DFT results

Compound & Space group & Functional & Result \\
\hline
AsTeI & P21/m & r2SCAN+D4 & electron effective mass for density of states calculations 0.50 m_e; closest approach in energy of the next band to the lowest conduction band in the vicinity of the CBM 0.71 eV; lightest principal electron mass 0.20 m_e; m*e along the heaviest axis 0.74 m_e; energy separation to the next conduction band at the CBM 0.87 eV; hole density-of-states effective mass 3.28 m_e \\
Ca2PbI6 (calcium lead iodide) & R-3m, #166 & r²SCAN & electron effective mass for density of states calculations 0.65 m_e; lightest principal electron mass 0.31 m_e; energy separation to the next conduction band at the CBM 0.77 eV; hole density-of-states effective mass 5.10 m_e; smallest principal effective mass of holes 2.31 m_e; highest hole effective mass in any crystal direction 4.34 m_e \\
CdAsP & I212121 & r²SCAN & electron effective mass for density of states calculations 0.38 m_e; lightest principal electron mass 0.12 m_e; m*e along the heaviest axis 0.96 m_e; energy separation to the next conduction band at the CBM 2.26 eV; hole density-of-states effective mass 1.04 m_e; smallest principal effective mass of holes 0.38 m_e \\
HgScAsI2 & P3m1, #156 & r2SCAN+rVV10 & electron effective mass for density of states calculations 2.20 m_e; lightest principal electron mass 0.68 m_e; m*e along the heaviest axis 1.84 m_e; energy separation to the next conduction band at the CBM 1.38 eV; hole density-of-states effective mass 2.59 m_e; smallest principal effective mass of holes 0.96 m_e \\